First-principles data

We ran r2SCAN+rVV10 on TiWB2 in Amm2 and found that its density of states within about 0.2 eV of the Fermi energy is 0.197 states/eV per atom, its mean magnitude of the group velocity on the Fermi surface is 4.834 10⁵ m/s, its polarization-averaged intraband plasma energy is 3.776 eV and its direction-averaged ρλ is 19.81 10⁻¹⁶ Ω m². We ran DFT (r2SCAN) on tetragonal AlPt2Mo4Nb in P-4m2 (in the unit cell of NbMo4Pt2Cu) and found that its density of states within about 0.2 eV of the Fermi energy is 0.782 states/eV per atom. We ran DFT-PBEsol on cubic GaRu3 in Fm-3m (in the unit cell of Fe3Ga) and found that its density of states within about 0.2 eV of the Fermi energy is 1.048 states/eV per atom and its mean magnitude of the group velocity on the Fermi surface is 2.347 10⁵ m/s. We ran BEEF-vdW on tetragonal Ni8ReCr in P4/m and found that its density of states within about 0.2 eV of the Fermi energy is 1.113 states/eV per atom. We ran hybrid DFT (HSE06) on tetragonal AlZr2 in I4/mcm (in the unit cell of Zr2Si) and found that its density of states within about 0.2 eV of the Fermi energy is 0.741 states/eV per atom. When hexagonal W4C2SiGe in P-6m2 is calculated with rSCAN, the density of states within about 0.2 eV of the Fermi energy is 0.466 states/eV per atom. We ran r2SCAN+SOC on trigonal Ti3W2Ta4 in P-3m1 and found that its density of states within about 0.2 eV of the Fermi energy is 1.378 states/eV per atom. We ran hybrid DFT (HSE06) on monoclinic WLuSr2O6 in C2/m (shear strain of +2.25% between the [100] and [010] directions) and found that its density of states within about 0.2 eV of the Fermi energy is 0.305 states/eV per atom, its energy difference ΔE with respect to the unstrained lattice is 0.754 meV/atom and its shear stress is 0.822 GPa. We ran DFT (r2SCAN) on orthorhombic osmium diboride in Pmmn (+2% (001) biaxial strain, out-of-plane dimension fixed) and found that its density of states within about 0.2 eV of the Fermi energy is 0.189 states/eV per atom, its polarization-averaged intraband plasma energy is 4.458 eV, its direction-averaged ρλ is 16.47 10⁻¹⁶ Ω m², its energy difference ΔE with respect to the unstrained lattice is 16.25 meV/atom and its mean biaxial stress (tension positive) is 13.53 GPa. When 1T-vanadium disulfide is calculated with rVV10, the density of states within about 0.2 eV of the Fermi energy is 0.571 states/eV per atom, the mean magnitude of the group velocity on the Fermi surface is 3.079 10⁵ m/s, the spin polarization ratio near the Fermi energy is 3.54 % and the largest single-site spin moment (m_max) is 0.567 μ_B. We ran hybrid DFT (HSE06) on trigonal NbW3C2Si2 in P3m1 and found that its density of states within about 0.2 eV of the Fermi energy is 0.363 states/eV per atom. We ran hybrid DFT (HSE06) on orthorhombic ScSi (scandium monosilicide) in Pnma and found that its density of states within about 0.2 eV of the Fermi energy is 0.385 states/eV per atom.